1. Al$_{2}$O$_{3}$-covered Ge(001), Ge dangling bond (backed by three Ge) with N in place of the Ge (charge 0; 1.2 Å into the Ge from the interface; nearest its centre are N at 0.0 Å, Ge at 1.9 Å and Ge at 1.9 Å) in a stack: PBEsol on HSE06 geometries (remark: atoms' shifts narrowly missed their lab check; one small model of the interface) initial-state Ge 2p binding-energy shift caused by the defect (one atom 3.7 Å from the defect's centre) -0.01 eV, initial-state Ge 2p binding-energy shift caused by the defect (mean over 2 atoms 4.0 Å from the defect's centre, the lower in value of 2 sorts there) 0.01 eV, initial-state Ge 2p binding-energy shift caused by the defect (one atom 4.0 Å from the defect's centre, the higher in value of 2 sorts there) 0.08 eV, initial-state Ge 2p binding-energy shift caused by the defect (one atom 4.1 Å from the defect's centre) -0.01 eV, initial-state O 1s binding-energy shift caused by the defect (one atom 4.1 Å from the defect's centre) -0.06 eV, initial-state O 1s binding-energy shift caused by the defect (one atom 4.2 Å from the defect's centre) -0.05 eV